{"compound": "tetragonal Cs₂SnPbCl₆", "space_group": "P4/mmm", "method": "PBEsol+D3(BJ)", "calculated band gap E_g [eV]": 1.07}
{"compound": "pyrite-type iridium oxide(001) slab", "system": "7.3 Å film", "method": "revPBE", "work function φ [eV]": 5.32}
{"compound": "orthorhombic MnFe₂Co₂", "space_group": "Immm", "method": "PET-OMat-S (machine-learned potential)", "V/N [Å³/atom]": 11.2}
{"compound": "hexagonal TiSiC₂", "space_group": "P6₃mc", "method": "optB88-vdW", "calculated minimum direct band gap [eV]": 1.228}
{"compound": "monoclinic Hf₄TiCN₄", "space_group": "Cm", "system": "neutral C interstitial, 30-atom cell, from the pure elements", "method": "LDA", "remark": "doubtful: it includes the strain energy of another functional's geometry", "formation energy [eV]": 3.19}
{"compound": "rhombohedral ordered LiTa₀.₅Nb₀.₅O₃", "space_group": "R3", "system": "neutral Li interstitial, 40-atom cell", "method": "rVV10", "calculated widest gap in the density of states around E_F [eV]": 3.088, "calculated electronic gap between occupied and empty levels [eV]": 0.000}
{"compound": "Si₃As₂P", "system": "2D sheet", "method": "HSE06", "calculated band gap E_g [eV]": 2.20}
{"compound": "fcc palladium", "system": "Zn substitutional, 1 in 27", "method": "MACE-MPA-0 (machine-learned potential)", "substitutional energy [eV]": -1.45}
{"compound": "cubic Na₄BrF₃", "space_group": "Pm-3m", "method": "PET-MAD-S 1.6 (machine-learned potential)", "formation energy [eV per atom]": -2.48}
{"compound": "rhombohedral PbSnSSe(11-20) slab", "space_group": "R3m", "system": "10.7 Å film", "method": "PET-OMAD-S (machine-learned potential)", "E_surf [J m-2]": 0.46}
{"compound": "tetragonal LiSbO₂", "space_group": "P4mm", "system": "2D sheet, 1 layer", "method": "r²SCAN+rVV10", "calculated band gap E_g [eV]": 2.23}
{"compound": "monoclinic As₄P₃I₃", "space_group": "Cm", "system": "2D sheet, 1 layer", "method": "RPBE+D3", "remark": "doubtful: it includes the strain energy of another functional's geometry", "formation energy [eV per atom]": 0.03}
{"compound": "tetragonal ordered PbZr₀.₅Ti₀.₅O₃", "space_group": "I4mm", "system": "N-for-O substitution (site 1 of 3), 16.7% N", "method": "PBE+U", "net spin magnetization integrated over the cell [μB]": 1, "largest local magnetic moment (spin contribution) [μB]": 0.707}
{"compound": "hexagonal ordered Al₀.₇₅Ga₀.₂₅P", "space_group": "P6₃mc", "method": "PET-MAD-S 1.6+D3(BJ) (machine-learned potential)", "V/N [Å³/atom]": 20.2}
{"compound": "ScBi₂SbTe₆", "system": "Cd-for-Bi substitution (site 2 of 2) in a sheet, 1 in 4", "method": "r²SCAN+rVV10", "remark": "doubtful", "work function φ [eV]": 5.42}
{"compound": "hexagonal HfSe₂ (hafnium diselenide)", "space_group": "P6₃/mmc", "system": "2D sheet, 1 layer", "method": "LDA", "IP [eV]": 6.52}